DFT results

- aqueous cleavage of the Si-O bond of Si(CH3)2(OSi(CH3)3)-OSi(CH3)3 by OH⁻, 3 additional explicit water molecules, 1 M etchant, associative mechanism: LC-ωPBE-D3(BJ)/SMD//B3LYP-D4 (remark: this method missed its lab check; in ωB97M-V/SMD it lies below a neighboring minimum, so is no barrier from that side) G(TS1) − G(separated reactants) for Si–O formation at 25 °C 88.9 kJ mol⁻¹
- gaseous SnH3Et: PBE0-D3(BJ) dipole moment μ 0.97 D, HOMO level -7.82 eV, calculated HOMO/LUMO gap, ΔE$_{H}$-L 7.56 eV, ZPE correction to the electronic energy 222.7 kJ mol⁻¹, S°(298 K) 325 J/(mol K), harmonic IR peak position of the most intense band 1925 cm⁻¹
- gaseous SnClI2, name: chlorodiiodotin: binary-encounter-Bethe (BEB) theory on Hartree-Fock orbitals with an ωB97M-V threshold (remark: not checked against measurements) total electron impact ionisation cross-section at 10 eV 0.194 Å², total electron impact ionisation cross-section at 12 eV 1.34 Å², total electron impact ionisation cross-section at 15 eV 4.42 Å², total electron impact ionisation cross-section at 20 eV 8.91 Å², total electron impact ionisation cross-section at 30 eV 13.9 Å², total electron impact ionisation cross-section at 50 eV 16.8 Å²
- vacancy-compensated Mg-doped Pca2₁ Hf$_{0.5}$Zr$_{0.5}$O$_{2}$, Mg on 3.12% of cation sites and vacancies on 1.56% of O sites, film constrained in plane to the (111) net of the polar phase, biaxially strained by -3%, own lowest-energy orientation, alloy modeled by one Zr$_{16}$Hf$_{15}$MgO$_{63}$ SQS: HSE06 on r2SCAN+rVV10 geometries (remark: not checked against measurements) calculated band-gap energy (counting any defect levels) 5.3 eV
- amorphous SiO$_{2}$ with 4.1 OH per 100 Å² of surface, reaction O-H* + GeH4 → O-GeH3* + H2, 1.45 nm² supercell, gas pressure 10 Pa: transition-state theory on r2SCAN+rVV10 (remark: this method missed its lab check on sticking probabilities; one patch of a glass that a learned potential made; the slab has a lower form) log10(k$_{rev}$/s⁻¹) at 250 °C -5.9, log10 of the reactive uptake coefficient at 250 °C -16.9
- the reaction CH3CO* → CH2CO* + H* on Ir(111) precovered with 7.8 CO per nm², 1.03 nm² cell: optB88-vdW//rev-vdW-DF2 (remark: the same calculation in rev-vdW-DF2 missed its lab check on clean surfaces' barriers; the layer rearranges into a higher form than its reference, and a lower one may exist) activation barrier relative to the adsorbed reactant 1.43 eV, E$_{a}$,rev (from separately adsorbed products) 0.74 eV, ΔE$_{a}$,app (covered − clean), with gas-phase reference states 0.76 eV
- baddeleyite-type hafnium dioxide, N substituting for O (NO), on O bonded to 3 Hf at 2.08 Å on average, magnetization 0 μB per cell at charge +5 and 1 μB per cell at charge +4: DFT-r2SCAN (remark: it has rearranged away from the named sites; an unsure charge correction; one charge would lose its carrier to a band) mass-weighted atomic displacement between the relaxed +5 and +4 charge states 2.64 amu^½ Å, peak atomic displacement for the +5/+4 charge-state pair 0.25 Å
- fluorine-on-oxygen substitutional defect in InGaZnO$_{4}$ (amorphous, 270 K/ps cooling), on the oxygen site formerly bound to gallium at 1.88 and 2.22 Å and to indium at 2.18 and 2.30 Å, Fermi energy at the conduction band edge, with respect to ½F$_{2}$ and ½O$_{2}$: DFT-r2SCAN (remark: a learned potential made the glass; not checked against measurements; one site in one model; may include the glass's own relaxation) defect formation energy, q = +1 -0.70 eV